| Crystal | Symmetry | Method | Result | experiment |
|---|---|---|---|---|
| CaI2·2H2O | C2/m | r²SCAN+rVV10 | density 3.10 g/cm³; energy above competing phases 3 meV/atom; cohesive energy 3.59 eV/atom | - |
| half-Heusler PtSbSc | - | r2SCAN | density 9.38 g/cm³; energy above competing phases -265 meV/atom; cohesive energy 5.39 eV/atom | - |
| Co4Ga3Ti | I4/mmm | r2SCAN | density 8.53 g/cm³; energy above competing phases 5 meV/atom; cohesive energy 4.36 eV/atom; states at Fermi level 0.28 per eV per atom | - |
| GaLa2NiSi2 | Imm2 | r2SCAN | density 5.94 g/cm³; energy above competing phases 43 meV/atom; cohesive energy 4.91 eV/atom; states at Fermi level 0.49 per eV per atom | - |
| Hf2Mn3Ni | R-3m | r2SCAN | density 10.40 g/cm³; energy above competing phases 14 meV/atom; cohesive energy 4.79 eV/atom; states at Fermi level 0.66 per eV per atom | - |
| Ni2HfGa | Fm-3m | r2SCAN | density 11.11 g/cm³; energy above competing phases 56 meV/atom; cohesive energy 5.18 eV/atom; states at Fermi level 0.68 per eV per atom | - |
| Ni3SiTi2 | P63/mmc | r2SCAN | density 6.71 g/cm³; energy above competing phases 19 meV/atom; cohesive energy 5.30 eV/atom; states at Fermi level 0.86 per eV per atom | - |
| Mg2Ir5SiB2 | P4/mbm | r2SCAN | density 13.95 g/cm³; energy above competing phases -87 meV/atom; cohesive energy 6.26 eV/atom; states at Fermi level 0.12 per eV per atom | - |
| CaLa2Bi2 | P4/mbm | r2SCAN | density 7.12 g/cm³; energy above competing phases 9 meV/atom; cohesive energy 3.98 eV/atom; states at Fermi level 0.29 per eV per atom | - |
| palmierite-type Ba3Nb2O8 | - | r2SCAN | density 5.32 g/cm³; energy above competing phases 24 meV/atom; cohesive energy 6.37 eV/atom | - |
| Ga2HTi6 | Fm-3m | r2SCAN | density 5.47 g/cm³; energy above competing phases -1 meV/atom; cohesive energy 4.42 eV/atom; states at Fermi level 0.53 per eV per atom | - |
| cementite (Fe3C) | Pnma | r2SCAN | density 7.75 g/cm³; energy above competing phases 157 meV/atom; cohesive energy 5.25 eV/atom; states at Fermi level 0.59 per eV per atom | density = 7.69 g/cm³ (X-ray) |
| SbSiTe3 | R-3 | r2SCAN | density 5.18 g/cm³; energy above competing phases -19 meV/atom; cohesive energy 2.95 eV/atom | - |
| Sc3SiTe2 | C2/m | r²SCAN+rVV10 | density 4.89 g/cm³; energy above competing phases 2 meV/atom; cohesive energy 4.96 eV/atom; states at Fermi level 0.42 per eV per atom | - |
| BaO6Sb2 | P-31m | r2SCAN | density 5.56 g/cm³; energy above competing phases -155 meV/atom; cohesive energy 4.76 eV/atom | - |
| Ba2Nb5O9 | P4/mmm | r2SCAN | density 6.85 g/cm³; energy above competing phases -11 meV/atom; cohesive energy 6.66 eV/atom; states at Fermi level 0.14 per eV per atom | - |